Q: What does rev-vdW-DF2 give for CH3 adsorbed on Ru(0001) already carrying 13.8 O adatoms per square nanometre (slab area 1.02 × 10⁻¹⁴ cm² per cell)?
A: The shortest C–Ru bond length between adsorbate and surface is 2.20 Å and the longest C-H bond length in the adsorbate is 1.10 Å.